DFT results

Formula  Symmetry  Case  Method  Computed band gap [eV]
WCuIrRh  F222  -  HSE06 hybrid DFT  0.0
Nb$_3$Te$_2$  I4/mmm  (001)-plane biaxial strain: +2%, cell clamped out of plane  HSE06+D3(BJ)  0.0